Density: calculated and measured

Na2ZnGe2S6 (Cc). Measurements give 2.947 g/cm³ (monoclinic, calculated from X-ray cell) and 2.988 g/cm³ (monoclinic, calculated from X-ray cell). Calculations give 2.91 g/cm³ with r2SCAN.

KY(SeO3)2 (Pnma). Experiment gives 3.831 g/cm³ (calculated from X-ray cell). Calculations give 3.78 g/cm³ with r2SCAN.

MgAl2H8 (P-3m1). Measurements give 1.1 g/cm³. Calculations give 1.04 g/cm³ with r2SCAN, 1.088 g/cm³ with PBE+D3(BJ) and 1.07 g/cm³ with r²SCAN+rVV10.

IrI3 (C2/m). In the lab it is 7.4 g/cm³ (monoclinic). Calculations give 7.14 g/cm³ with r²SCAN+D4 and 7.26 g/cm³ with r²SCAN+rVV10.

LTO La2CuO4. Experiment gives 7.03 g/cm³ (single crystal, annealed in N2). Calculations give 7.059 g/cm³ with r2SCAN, 6.867 g/cm³ with PBE and 7.204 g/cm³ with PBEsol.

Ga4SnSe7 (Pc). In the lab it is 5.009 g/cm³ (monoclinic, single crystal, X-ray density). Calculations give 4.97 g/cm³ with r²SCAN+rVV10 and 4.852 g/cm³ with r2SCAN.

NiBr2 (R-3m). Experiment gives 5.098 g/cm³ (trigonal) and 5.1 g/cm³. Calculations give 5.213 g/cm³ with rev-vdW-DF2, 4.36 g/cm³ with PBE and 5.232 g/cm³ with PBE+D3(BJ).

CaSeO4 (I41/a). Experiment gives 3.93 g/cm³ (tetragonal). Calculations give 4.107 g/cm³ with PBEsol, 4.05 g/cm³ with HSE06 and 4.09 g/cm³ with r2SCAN.

Rb2O2 (Immm). In the lab it is 3.65 g/cm³ (273 K) and 3.8 g/cm³. Calculations give 3.75 g/cm³ with HSE06, 3.81 g/cm³ with r2SCAN and 3.885 g/cm³ with PBEsol.

K2TiSi6O15 (P-1). Experiment gives 2.76 g/cm³ (davanite) and 2.754 g/cm³ (davanite, calculated from X-ray cell). Calculations give 2.78 g/cm³ with r2SCAN.

NH4ReO4 (I41/a). Measurements give 3.97 g/cm³ (298 K). Calculations give 3.58 g/cm³ with PBE.

CaSi2B2O8 (Pnma). Experiment gives 2.99 g/cm³ (danburite, single crystal, 298 K) and 2.992 g/cm³ (danburite, 298 K, X-ray diffraction). Calculations give 2.99 g/cm³ with r2SCAN and 2.98 g/cm³ with PBE0.

KIrO3 (Pn-3). Experiment gives 6.5 g/cm³ (KSbO3 type). Calculations give 6.58 g/cm³ with r2SCAN.

berlinite (AlPO4) (P3121). Experiment gives 2.56 g/cm³ (trigonal, single crystal, 298 K), 2.64 g/cm³ (berlinite, natural crystal), 2.618 g/cm³ (berlinite, calculated from X-ray cell) and 2.62 g/cm³ (berlinite, calculated from X-ray cell). Calculations give 2.61 g/cm³ with r2SCAN, 2.557 g/cm³ with PBEsol and 2.697 g/cm³ with LDA.

rock-salt RbI (Fm-3m). Measurements give 3.549 g/cm³ (single crystal, 300 K), 3.551 g/cm³ (rock salt, single crystal, 295 K, X-ray), 3.55 g/cm³ (cubic, 298 K) and 3.554 g/cm³. Calculations give 3.354 g/cm³ with PBE, 3.626 g/cm³ with PBEsol and 3.41 g/cm³ with HSE06.

SiO2 (Cc). Measurements give 2.3 g/cm³ (tridymite) and 2.27 g/cm³ (low tridymite (monoclinic), 293 K). Calculations give 2.124 g/cm³ with HSE06, 2.218 g/cm³ with r2SCAN and 2.145 g/cm³ with PBEsol.